Calculated properties

CdGa2SnAs4 (I-42m, #121) by HSE06+D3 -> net spin moment 0.00 μB/atom